DFT results

Crystal  Space group  System  Theory  Result
Hf3ZrGe4Sb4  I4mm  at 4 GPa  HISS  calculated band gap 0.00 eV
Mg3HfZr2Ni6  Immm  -  GGA-PBEsol  ΔEf -0.33 eV per atom
TiIn3  I4/mmm  -  optB86b-vdW  density of states N(E) averaged over approximately EF ± 0.2 eV 0.539 states/eV per atom; ⟨vF⟩ 4.247 10⁵ m/s
SrAl2S4  I422  -0.8% biaxial strain in the (110) plane  PET-OMat-S (machine-learned potential)  total energy per atom referenced to zero strain 0.858 meV/atom; mean in-plane stress σ∥ (positive = tensile) -0.724 GPa